DFT results

With HSE06 on r2SCAN geometries, we obtain for a Ga atom (bonded to 5 O; 3.68 Å from the defect) at an O vacancy (charge +2; the missing O was bonded to 2 In and 1 Zn; nearest metals Zn at 2.1 Å, In at 2.2 Å, In at 2.4 Å, Ga at 3.1 Å and Ga at 3.4 Å) in amorphous-phase InGaZnO₄ (remark: such values missed their lab check; a learned potential made the glass) a ⁷¹Ga NMR quadrupolar coupling parameter C_Q of 16.1 MHz.